{"formula": "amorphous HfO2 with 6.7 OH per nm²", "case": "reaction [C6H5N]H* + Hf(NMe2)4 → [C6H5N]Hf(NMe2)3* + HNMe2 (Hf(NMe2)4 = tetrakis(dimethylamido)hafnium) at a full inhibitor layer of aniline (bound by aniline + OH* → C6H6N* + H2O; 4.2 per nm²), 1.19 nm² cell, gas at 10 Pa", "xc": "transition-state theory on ωB97M-V//r2SCAN+rVV10", "remark": "not checked against measurements; a higher saddle may lie on the way; an unconfirmed saddle; one patch of a glass that a learned potential made; with estimated vibrations", "Arrhenius activation energy of the reaction from the adsorbed state (250 °C) [eV]": 1.72, "log10 of the rate constant of the reaction from the adsorbed state in s⁻¹ (250 °C)": -7.5, "log10 of the reaction probability per collision (250 °C)": -19.8}
{"formula": "amorphous Si3N4 surface with 4.3 NH2 nm⁻² and 4.3 NH nm⁻²", "case": "reaction N-H* + Hf(OiPr)4 → N-Hf(OiPr)3* + iPrOH (Hf(OiPr)4 = tetraisopropoxohafnium) at a full inhibitor layer of acetylacetone (enol) (bound by Hacac + NH2* → C5H7O2* + NH3; 3.4 per nm²), 1.16 nm² slab cell, gas phase at 10 Pa", "xc": "transition-state theory on r2SCAN+rVV10", "remark": "not checked against measurements; crowded by its periodic images; from a constrained structure, not a true saddle; its edge-sharing tetrahedra may be unusually reactive; one patch of a glass that a learned potential made; the slab has a lower form; with estimated vibrations", "Arrhenius activation energy of the reaction from the adsorbed state (250 °C) [eV]": 5.42, "log10 of the prefactor of the reaction from the adsorbed state in s⁻¹ (250 °C)": 13.1, "log10 of the rate constant of the reaction from the adsorbed state in s⁻¹ (250 °C)": -39.1}
{"formula": "amorphous Al2O3 with 7.2 OH per nm²", "case": "reaction O-H* + GaCl3 → O-GaCl2* + HCl at a full inhibitor layer of (dimethylamino)trimethylsilane (bound by SiMe3(NMe2) + H* → SiC3H9* + C2H7N; 2.7 per nm²), less one molecule per cell,, 1.11 nm² cell, gas at 10 Pa", "xc": "transition-state theory on HSE06-D3(BJ)//r2SCAN+rVV10", "remark": "not checked against measurements; from a constrained structure, not a true saddle; one patch of a glass that a learned potential made; the slab has a lower form; the true top may be higher; with estimated vibrations", "Arrhenius activation energy of the reaction from the adsorbed state (250 °C) [eV]": 1.35, "log10 of the rate constant of the reaction from the adsorbed state in s⁻¹ (250 °C)": 0.1, "log10 of the reaction probability per collision (250 °C)": 0.0}
{"formula": "clean (001) surface of C54-TiSi2", "case": "reaction [C6H6N]* + HfCl4 → Cl* + [C6H6N]HfCl3 at a full inhibitor layer of aniline (bound by aniline → C6H6N* + H*; 4.5 per nm²), 1.57 nm² slab cell, gas phase at 10 Pa", "xc": "transition-state theory on rev-vdW-DF2//r2SCAN+rVV10", "remark": "not checked against measurements; from a constrained structure, not a true saddle; the slab has a lower form; with estimated vibrations", "Arrhenius activation energy of the reaction from the adsorbed state (250 °C) [eV]": 1.65, "log10 of the rate constant of the reaction from the adsorbed state in s⁻¹ (250 °C)": -2.8, "log10 of the reaction probability per collision (250 °C)": -18.6}
{"formula": "clean Mo(110) surface", "case": "reaction MoCl5 → MoCl4* + Cl* at a full inhibitor layer of butanoic acid (bound by nPrCOOH → C4H7O* + O* + ½ H2; 3.9 per nm²), 1.54 nm² slab cell, gas phase at 10 Pa", "xc": "transition-state theory on rev-vdW-DF2//r2SCAN+rVV10", "remark": "not checked against measurements; from a constrained structure, not a true saddle; the adsorbed precursor is ionized, so this holds only at about one per cell; the inhibitors move aside, over an unknown barrier; the top may be a constrained point on the way into the layer; with estimated vibrations", "Arrhenius activation energy of the reaction from the adsorbed state (400 °C) [eV]": 0.30, "log10 of the rate constant of the reaction from the adsorbed state in s⁻¹ (400 °C)": 10.1, "log10 of the forward rate per site in s⁻¹, ignoring the reverse reaction (400 °C)": 3.6}
{"formula": "clean Cu(111) surface", "case": "reaction MoO2Cl2 → MoO2Cl* + Cl* at a full inhibitor layer of acetylacetone (enol) (bound by Hacac → C5H7O2* + ½ H2; 2.7 per nm²), 1.48 nm² slab cell, gas phase at 10 Pa", "xc": "transition-state theory on optB88-vdW//r2SCAN+rVV10", "remark": "not checked against measurements; from a constrained structure, not a true saddle; the adsorbed precursor is ionized, so this holds only at about one per cell; the inhibitors move aside, over an unknown barrier; the top may be a constrained point on the way into the layer; with estimated vibrations", "Arrhenius activation energy of the reaction from the adsorbed state (400 °C) [eV]": 0.16, "log10 of the rate constant of the reaction from the adsorbed state in s⁻¹ (400 °C)": 11.0, "log10 of the forward rate per site in s⁻¹, ignoring the reverse reaction (400 °C)": 3.0}
{"formula": "non-crystalline Ta2O5 with 4.7 surface OH groups per square nanometer", "case": "reaction O-H* + Ru(tmm)(CO)3 → O-Ru(CO)3(tmm·H)* (Ru(tmm)(CO)3 = tricarbonyl(trimethylenemethane)ruthenium) at a full inhibitor layer of acetylacetone (enol) (bound by Hacac + OH* → C5H7O2* + H2O; 3.1 per nm²), less one molecule per cell,, 1.27 nm² slab cell, gas phase at 10 Pa", "xc": "transition-state theory on HSE06-D3(BJ)//r2SCAN+rVV10", "remark": "not checked against measurements; one patch of a glass that a learned potential made; the slab has a lower form; with estimated vibrations", "Arrhenius activation energy of the reaction from the adsorbed state (250 °C) [eV]": 1.16, "log10 of the rate constant of the reaction from the adsorbed state in s⁻¹ (250 °C)": 1.0, "log10 of the reverse rate constant in s⁻¹ (250 °C)": 4.9, "log10 of the forward rate per site in s⁻¹, ignoring the reverse reaction (250 °C)": -4.3}
{"formula": "OH-covered Cu2O(100) (5.6 bridging OH per nm²), a model for native Cu oxide", "case": "reaction O-H* + Hf(NMe2)4 → O-Hf(NMe2)3* + HNMe2 (Hf(NMe2)4 = tetrakis(dimethylamido)hafnium) at a full inhibitor layer of bis(dimethylamino)dimethylsilane (bound by SiMe2(NMe2)2 + H* → SiC4H12N* + C2H7N; 1.4 per nm²), less one molecule per cell,, 1.43 nm² slab cell, gas phase at 10 Pa", "xc": "transition-state theory on rev-vdW-DF2//r2SCAN+rVV10", "remark": "not checked against measurements; an unconfirmed saddle; with estimated vibrations", "Arrhenius activation energy of the reaction from the adsorbed state (250 °C) [eV]": 0.14, "log10 of the rate constant of the reaction from the adsorbed state in s⁻¹ (250 °C)": 11.8, "log10 of the reverse rate constant in s⁻¹ (250 °C)": 4.9, "log10 of the reaction probability per collision (250 °C)": -0.3}
{"formula": "clean W(110) surface", "case": "reaction HfCp(NMe2)3 → C11H22HfN3* + H* (by C-H scission; HfCp(NMe2)3 = (cyclopentadienyl)tris(dimethylamido)hafnium) at a full inhibitor layer of 3-hexyne (bound by hexyne → C6H9* + ½ H2; 3.4 per nm²), 1.48 nm² slab cell, gas phase at 10 Pa", "xc": "transition-state theory on optB88-vdW//r2SCAN+rVV10", "remark": "not checked against measurements; with estimated vibrations", "Arrhenius activation energy of the reaction from the adsorbed state (250 °C) [eV]": 2.64, "log10 of the rate constant of the reaction from the adsorbed state in s⁻¹ (250 °C)": -17.2, "log10 of the reaction probability per collision (250 °C)": -27.8}
{"formula": "non-crystalline SiO2 with 4.1 surface OH groups per square nanometer", "case": "reaction O-[C3H9Si]* + MoOF4 → O-MoOF3* + [C3H9Si]F at a full inhibitor layer of (dimethylamino)trimethylsilane (bound by SiMe3(NMe2) + H* → SiC3H9* + C2H7N; 2.8 per nm²), 1.45 nm² slab cell, gas phase at 10 Pa", "xc": "transition-state theory on optB88-vdW//r2SCAN+rVV10", "remark": "not checked against measurements; an unconfirmed saddle; one patch of a glass that a learned potential made; the slab has a lower form; with estimated vibrations", "Arrhenius activation energy of the reaction from the adsorbed state (400 °C) [eV]": 1.15, "log10 of the rate constant of the reaction from the adsorbed state in s⁻¹ (400 °C)": 2.7, "log10 of the reverse rate constant in s⁻¹ (400 °C)": 2.0, "log10 of the reaction probability per collision (400 °C)": -10.0}
{"formula": "Si(100)-(2×1), with one H on each dimer atom", "case": "reaction Si-H* + Ru(chd)(CO)3 → Si-Ru(CO)3(chd·H)* (Ru(chd)(CO)3 = tricarbonyl(1,3-cyclohexadiene)ruthenium), 1.18 nm² cell, gas at 10 Pa", "xc": "transition-state theory on rev-vdW-DF2//r2SCAN+rVV10", "remark": "this method missed its lab check on sticking probabilities; the saddle may be that of another motion; with estimated vibrations", "Arrhenius activation energy of the reaction from the adsorbed state (250 °C) [eV]": 1.20, "log10 of the rate constant of the reaction from the adsorbed state in s⁻¹ (250 °C)": 2.0, "log10 of the reverse rate constant in s⁻¹ (250 °C)": 4.2, "log10 of the forward rate per site in s⁻¹, ignoring the reverse reaction (250 °C)": -8.1}
{"formula": "a-MoO3 with 4.1 OH/nm² (Mo native oxide model)", "case": "reaction O-H* + HfCl4 → O-HfCl3* + HCl at a full inhibitor layer of butylphosphonic acid (bound by BuPO3H2 + OH* → PC4H10O3* + H2O; 3.4 per nm²), less one molecule per cell,, 1.46 nm² slab cell, gas phase at 10 Pa", "xc": "transition-state theory on optB88-vdW//r2SCAN+rVV10", "remark": "not checked against measurements; from a constrained structure, not a true saddle; one patch of a glass that a learned potential made; the reference layer relaxed to a lower form; with estimated vibrations", "Arrhenius activation energy of the reaction from the adsorbed state (250 °C) [eV]": 0.48, "log10 of the rate constant of the reaction from the adsorbed state in s⁻¹ (250 °C)": 8.5, "log10 of the reaction probability per collision (250 °C)": 0.0}
{"formula": "hydroxylated monoclinic ZrO2(-111) facet bearing 4.5 bridging OH groups per square nanometer", "case": "reaction O-H* + Zr(NMe2)4 → O-Zr(NMe2)3* + HNMe2 (Zr(NMe2)4 = tetrakis(dimethylamido)zirconium) at a full inhibitor layer of bis(dimethylamino)dimethylsilane (bound by SiMe2(NMe2)2 + H* → SiC4H12N* + C2H7N; 2.3 per nm²), less one molecule per cell,, 1.33 nm² slab cell, gas phase at 10 Pa", "xc": "transition-state theory on rev-vdW-DF2//r2SCAN+rVV10", "remark": "not checked against measurements; with estimated vibrations", "Arrhenius activation energy of the reaction from the adsorbed state (250 °C) [eV]": 0.47, "log10 of the rate constant of the reaction from the adsorbed state in s⁻¹ (250 °C)": 8.6, "log10 of the reverse rate constant in s⁻¹ (250 °C)": 8.3, "log10 of the reaction probability per collision (250 °C)": -2.5}
{"formula": "clean Ru(0001) surface", "case": "reaction HCOOH → O2CH* + H* (by O-H scission), 1.01 nm² slab cell, gas phase at 10 Pa", "xc": "transition-state theory on rev-vdW-DF2//r2SCAN+rVV10", "remark": "this method missed its lab check on sticking probabilities; with estimated vibrations", "Arrhenius activation energy of the reaction from the adsorbed state (250 °C) [eV]": 0.17, "log10 of the rate constant of the reaction from the adsorbed state in s⁻¹ (250 °C)": 11.8, "log10 of the reverse rate constant in s⁻¹ (250 °C)": 2.0, "log10 of the reaction probability per collision (250 °C)": 0.0}
{"formula": "TiN(100) (clean surface)", "case": "reaction SiMe3(OMe) → C4H11OSi* + H* (by C-H scission, on the surface's metal atoms; SiMe3(OMe) = methoxytrimethylsilane), 1.16 nm² slab cell, gas phase at 10 Pa", "xc": "transition-state theory on optB88-vdW//r2SCAN+rVV10", "remark": "r2SCAN+rVV10 missed its lab check on sticking probabilities; with estimated vibrations", "Arrhenius activation energy of the reaction from the adsorbed state (250 °C) [eV]": 1.41, "log10 of the rate constant of the reaction from the adsorbed state in s⁻¹ (250 °C)": -1.1, "log10 of the reverse rate constant in s⁻¹ (250 °C)": 2.4, "log10 of the reaction probability per collision (250 °C)": -11.0}
{"formula": "non-crystalline TiO2 with 4.1 surface OH groups per square nanometer", "case": "reaction [C4H10O3P]* + Ru(tmm)(CO)3 → [C4H10O3P]Ru(tmm)(CO)2* + CO (Ru(tmm)(CO)3 = tricarbonyl(trimethylenemethane)ruthenium) at a full inhibitor layer of butylphosphonic acid (bound by BuPO3H2 + OH* → PC4H10O3* + H2O; 3.4 per nm²), less one molecule per cell,, 1.46 nm² slab cell, gas phase at 10 Pa", "xc": "transition-state theory on rev-vdW-DF2//r2SCAN+rVV10", "remark": "not checked against measurements; a lower path may exist; a spectator ligand has slipped on or left its metal; from a constrained structure, not a true saddle; one patch of a glass that a learned potential made; the constraint may raise the top; the reference layer relaxed to a lower form; the true top may be higher; with estimated vibrations", "Arrhenius activation energy of the reaction from the adsorbed state (250 °C) [eV]": 1.90, "log10 of the rate constant of the reaction from the adsorbed state in s⁻¹ (250 °C)": -5.6, "log10 of the reaction probability per collision (250 °C)": -19.7}
{"formula": "native oxide of Co metal (wurtzite CoO(0001) model, 5.7 bridging OH groups per nm²)", "case": "reaction Ru(tmm)(CO)3 → C7H5O3Ru* + H* (by C-H scission, and then H2O leaves to the gas, taking the surface's OH with it; Ru(tmm)(CO)3 = tricarbonyl(trimethylenemethane)ruthenium), 1.40 nm² slab cell, gas phase at 10 Pa", "xc": "transition-state theory on r2SCAN+rVV10", "remark": "this method missed its lab check on sticking probabilities; a lower path may exist; with estimated vibrations", "Arrhenius activation energy of the reaction from the adsorbed state (250 °C) [eV]": 0.83, "log10 of the prefactor of the reaction from the adsorbed state in s⁻¹ (250 °C)": 12.5, "log10 of the rate constant of the reaction from the adsorbed state in s⁻¹ (250 °C)": 4.5, "log10 of the reverse rate constant in s⁻¹ (250 °C)": 8.7, "log10 of the reaction probability per collision (250 °C)": -11.5}